Ca₄SeSF₄ in Cmmm by hybrid DFT (HSE06) -> highest zone-centre vibration of the computed cell 404.3 cm⁻¹, energy of mixing from Ca2SeF2 and Ca2SF2 in the I4/mmm structure 3.257 meV/atom
KNa₂TlBr₄ in P2/m by DFT (PBEsol) -> highest zone-centre vibration of the computed cell 159.2 cm⁻¹
BaMgN12 in F222 by DFT (PBEsol) -> highest zone-centre vibration of the computed cell 2158 cm⁻¹
Nb2O5 in P21/m by rVV10 -> highest zone-centre vibration of the computed cell 943.6 cm⁻¹
Sn₄Ge in I4/m by MACE-MPA-0 (machine-learned potential) (remark: doubtful: the cells may differ in a second way, such as a distortion that only some of them made, so their differences needn't come from the stated change) -> highest zone-centre vibration of the computed cell 105.1 cm⁻¹
BaSrCl₄ in P4/mmm by DFT (PBEsol) -> highest zone-centre vibration of the computed cell 202.7 cm⁻¹, energy of mixing from SrCl2 and BaCl2 in the Fm-3m structure 6.790 meV/atom
cubic CdO₂ in Pa3̄ by optPBE-vdW -> highest zone-centre vibration of the computed cell 805.7 cm⁻¹
Be₄SeS₃ in Amm2 by hybrid DFT (HSE06) -> highest zone-centre vibration of the computed cell 620.0 cm⁻¹, energy of mixing from BeS and BeSe in the P42/mnm structure 11.46 meV/atom
Rb₂LiSb in Cmcm by DFT (r2SCAN) -> highest zone-centre vibration of the computed cell 440.5 cm⁻¹
SnGe₃O₈ in R3̄ by DFT (LDA) -> highest zone-centre vibration of the computed cell 734.8 cm⁻¹
H2As2ZrO6 in P-3m1 by r²SCAN+D3(BJ) -> highest zone-centre vibration of the computed cell 2303 cm⁻¹
Na2CuAg3Cl6 in C2 by DFT (r2SCAN) -> highest zone-centre vibration of the computed cell 236.1 cm⁻¹
BaCa₈AsP₅ in P1 by DFT (PBEsol) -> highest zone-centre vibration of the computed cell 281.1 cm⁻¹, energy of mixing from BaCa8As6 and BaCa8P6 in the R-3 structure 1.014 meV/atom, hole mass (harmonic mean over directions) 0.603 m_e
InCl₂Br in C2/m by rVV10 -> highest zone-centre vibration of the computed cell 263.2 cm⁻¹
LiCu₂VS₄ in P4̄2m by DFT (r2SCAN) -> highest zone-centre vibration of the computed cell 480.3 cm⁻¹
MoW₃O₁₂ in Cm by PET-MAD-S 1.6 (machine-learned potential) -> highest zone-centre vibration of the computed cell 1016 cm⁻¹
BeHg₃Te₄ in I4̄2m by hybrid DFT (HSE06) -> highest zone-centre vibration of the computed cell 420.5 cm⁻¹
L10 CoFe in P4/mmm by PET-OMat-S (machine-learned potential) -> highest zone-centre vibration of the computed cell 292.1 cm⁻¹
Zr₂CO in P4/mmm by MACE-MPA-0 (machine-learned potential) -> highest zone-centre vibration of the computed cell 457.5 cm⁻¹
GdYBi in I4/mmm by SevenNet-0 (machine-learned potential) -> highest zone-centre vibration of the computed cell 126.1 cm⁻¹
CsRbZn₂I₆ in Cm by DFT (r2SCAN) -> highest zone-centre vibration of the computed cell 195.5 cm⁻¹, energy of mixing from CsZnI3 and RbZnI3 in the Cmc21 structure 0.172 meV/atom
TaCu₃ in P4/mmm by EAM (force field) (remark: doubtful) -> highest zone-centre vibration of the computed cell 273.5 cm⁻¹
BrCl in Cm by HSE06+D3(BJ) -> highest zone-centre vibration of the computed cell 407.0 cm⁻¹
CdHg₃F₈ in Pm by DFT (r2SCAN) -> highest zone-centre vibration of the computed cell 390.8 cm⁻¹, energy of mixing from HgF2 and CdF2 in the Pnma structure 1.408 meV/atom